2Si+1Ga-backed N dangling-bond trap near Si3N4 on polar-face Al0.25Ga0.75N, 1.4 Å into the amorphous Si3N4 from interface 1, the metal face, (0001), of Al0.25Ga0.75N against Si3N4, total charge 0, reaction: N• + H2 → N-H + H / r2SCAN (remark: one path at one site in one model; not checked against measurements) / forward barrier 0.55 eV / reverse barrier 0.37 eV / reaction energy (final less initial state) 0.18 eV
aqueous cleavage of the As-O bond of As(OH)2-OAs(OH)2 (a cluster model of the native oxide of a III-V compound of As) by F⁻, extra explicit waters: 3, etchant: 1 M, mechanism: associative / ωB97M-V/C-PCM//B3LYP-D4 (remark: this method missed its lab check) / Gibbs energy barrier at 25 °C (largest rise from the reactants or any minimum reached first) 51.6 kJ/mol / log10 of the Eyring rate per bond in s⁻¹ (25 °C, 1 mol/L of etchant) 3.8
Re solute atom at the [1-10]-axis Σ3 symmetric tilt CSL boundary on the (112) plane of bcc W, A = 0.74 nm² per solute / RPBE (remark: only its sign in r2SCAN was checked against measurements) / Rice-Wang change in the work of separation per solute atom (negative if embrittling) (solute at its most stable site on either fracture surface) -0.17 eV
cubic Y2O3 (space group Ia-3), F on O's site next to interstitial H, in its lowest form at each charge / DD-r²SCAN (remark: not checked against measurements) / transition level above valence band (0/-1) 6.09 eV / pressure coefficient of the transition level's height above the valence band (0/-1) 14 meV/GPa / pressure coefficient of the transition level's depth below the conduction band (0/-1) 15 meV/GPa